Crystal  System  Functional  Remark  Defect-induced C 1s BE shift in the initial-state approximation (one atom, 1.1 Å from the defect center) [eV]  Defect-induced Si 2p BE shift in the initial-state approximation (one atom, 1.8 Å from the defect center) [eV]  Defect-induced Si 2p BE shift in the initial-state approximation (one atom, 2.0 Å from the defect center) [eV]  Defect-induced C 1s BE shift in the initial-state approximation (one atom, 2.2 Å from the defect center) [eV]  Defect-induced Si 2p BE shift in the initial-state approximation (one atom, 2.3 Å from the defect center) [eV]  Defect-induced C 1s BE shift in the initial-state approximation (one atom, 2.3 Å from the defect center) [eV]
4H-SiC/SiO2 heterostructure formed on the polar faces (model no. 3)  interstitial H (charge +1; 4.5 Å into the 4H-SiC from the interface at the Si face (0001) of 4H-SiC; nearest its centre are H at 0.0 Å, C at 1.1 Å and Si at 1.8 Å) in a stack  PBEsol on HSE06 geometries  atoms' shifts narrowly missed their lab check; one small model of the interface  1.59  1.06  0.78  0.57  0.55  0.60